## SiGe (F-43m) with Zn on 6.25% of the Ge sites (1.5×10²¹ cm⁻³), ordered alloy, periodic array of neutral dopants, at the undoped r2SCAN lattice, no spin-orbit coupling
TASK on r2SCAN geometries results
remark: the same calculation in HSE06 missed its lab check
plasma effective mass of holes (undoped host, rigid bands, same carrier density): 0.364 m₀
unscreened plasmon energy of the undoped host at matched hole density in the rigid-band approximation (RBA): 3.33 eV

## SiGe (F-43m) with Cd on 6.25% of the Si sites (1.5×10²¹ cm⁻³), ordered alloy, periodic array of neutral dopants, at the undoped r2SCAN lattice, no spin-orbit coupling
r²SCAN results
remark: the same calculation in HSE06 missed its lab check
plasma effective mass of holes (undoped host, rigid bands, same carrier density): 0.390 m₀
unscreened plasmon energy of the undoped host at matched hole density in the rigid-band approximation (RBA): 3.22 eV

## beryllium-doped AlAs (F-43m) with a dopant concentration of 3.4×10²⁰ atoms/cm³ (1.56% of the aluminum replaced), periodic array of neutral dopants, at the undoped r2SCAN lattice, no spin-orbit coupling
TASK on r2SCAN geometries results
remark: the same calculation in HSE06 missed its lab check
plasma effective mass of holes (undoped host, rigid bands, same carrier density): 0.539 m₀
unscreened plasmon energy of the undoped host at matched hole density in the rigid-band approximation (RBA): 0.934 eV

## AlP (F-43m) with C on 3.12% of the P sites (7.6×10²⁰ cm⁻³), periodic array of neutral dopants, at the undoped r2SCAN lattice, no spin-orbit coupling
r²SCAN results
remark: the same calculation in HSE06 missed its lab check
plasma effective mass of holes (undoped host, rigid bands, same carrier density): 0.642 m₀
unscreened plasmon energy of the undoped host at matched hole density in the rigid-band approximation (RBA): 1.28 eV